DFT results

rev-vdW-DF2 predicts that the reaction RhCl* → Rh* + Cl* on Rh(211) has a transition-state Rh–Cl bond length for the bond being broken of 2.63 Å, a magnitude of the imaginary frequency at the transition state in the rigid-slab approximation of 82 cm-1, a Q_ads^TS (Bader, net) of -0.32 e and a change in forward activation energy on including zero-point energy of -0.01 eV.

DLPNO-CCSD(T)/CBS//B3LYP-D4 plus ωB97M-V/SMD solvation predicts that the H3O⁺-promoted hydrolysis of the Si–N bond of the Si3N4 model cluster Si(OH)3-N(SiH3)2 in water (3 extra explicit H2O, [etchant] = 1 M, associative pathway) (remark: this method missed its lab check; ωB97M-V's Si-N barriers are far below those from measured etch rates) has a largest free energy barrier at 25 °C measured from the reactants or any preceding minimum of 71.6 kJ mol⁻¹ and a log10 k (Eyring, per bond, k in s⁻¹, 25 °C, 1 M etchant) of 0.2.